Computed values

RbVF<sub>3</sub> [Pm-3m] by a test of r²SCAN+U's magnetic order (no splitting calculated) (remark: not an altermagnet) => mean AM spin splitting at the HSE06 level 0.000 eV
Sr2Cu(OH)6 [P21/c] by HSE => mean AM spin splitting at the HSE06 level 0.0218 eV
Ca<sub>2</sub>CrO<sub>4</sub> [Pna2<sub>1</sub>] by a test of r²SCAN+U's magnetic order (no splitting calculated) (remark: not an altermagnet) => mean AM spin splitting at the HSE06 level 0.000 eV
monoclinic double perovskite Sr<sub>2</sub>CrSbO<sub>6</sub> [C2/m] by a test of r²SCAN+U's magnetic order (no splitting calculated) (remark: not an altermagnet) => mean AM spin splitting at the HSE06 level 0.000 eV